DFT results

crystal & space group & case & method & remark & substitution energy [eV] \\
\hline
Ru3 Sn7 & Im$\bar{3}$m & aluminum at the tin position (Al$_{\mathrm{Sn}}$) (7-fold site), 1-in-28 replacement & PBEsol & doubtful & 0.2 \\